First-principles data

compound & method & remark & result \\
\hline
Fm-3m LuS(100) on Pbam Bi2Al4O9(010) & r2SCAN+rVV10 & this method failed a lab check: work of separation & interface separation energy 1.87 J/m2 \\
interface between Co (0001) and YAlO$_3$ (100) & r2SCAN+rVV10 & this method failed a lab check: a work of adhesion's change between two substrates & work of interfacial separation per unit area 1.38 J/m2; effective work of adhesion min(W$_{sep}$, 2γ_metal) 1.38 J/m2; θ$_c$ 117 deg \\
Sb$_2$Se$_3$ (101) [Pnma]/MnS (100) [Fm$\bar{3}$m] & r2SCAN+rVV10 & - & interface separation energy 0.31 J/m2; shortest film–substrate distance 2.80 Å; interface dipole -0.26 eV \\
TiSi$_2$ (001) [Fddd]/FeBO$_3$ (0001) [R$\bar{3}$c] & r2SCAN+rVV10 & this method failed a lab check: work of separation & interface separation energy 1.79 J/m2 \\